Simulation summary

triclinic C<sub>10</sub>H<sub>6</sub>F<sub>2</sub>N<sub>4</sub> (P-1) was studied in r2SCAN+rVV10, where its electron density-of-states effective mass equals 6.0 mₑ, its N<sub>c</sub> at room temperature equals 3.7e+20 per cm³, its spacing of the two lowest CBs equals 0.25 eV, its hole effective mass m<sub>h</sub>* equals 10 mₑ, its effective hole mass for density of states calculations equals 8.2 mₑ and its effective valence band density of states (300 K) equals 5.9e+20 per cm³.